Computed values

Formula	Symmetry	Case	Theory	Remark	Result
triclinic ordered Ge0.3125Si0.6875	P1	V_{Si} defect, 1a site (1.0, 0.5, 0.5), most favorable growth conditions for the defect	r2SCAN with HSE06 band edges	further charges may be stable	formation energy with Fermi level at valence band top (charge +2) 3.38 eV; formation energy with Fermi level at valence band top (charge +1) 3.14 eV; formation energy with Fermi level at valence band top (charge 0) 3.13 eV; formation energy with Fermi level at valence band top (charge -1) 3.95 eV
tetragonal Pt5ZnP(101) surface	P4/mmm	outermost layer a half-occupied layer of Pt, subsurface Pt and Pt	r²SCAN	-	work function 4.98 eV
triclinic C10H8ClMnN3O2(100) surface	P-1	outermost layer 2 H, subsurface H, from the bulk band edges	r2SCAN+rVV10	-	ionization potential 4.49 eV
hexagonal perovskite Ba5Ta4O15	-	N_{O} defect, site multiplicity 3, Wyckoff letter e, coordinates 0.5 0 0	r2SCAN with HSE06 band edges	-	unpaired electrons (charge +1) 2; unpaired electrons (charge 0) 1; unpaired electrons (charge -1) 0.00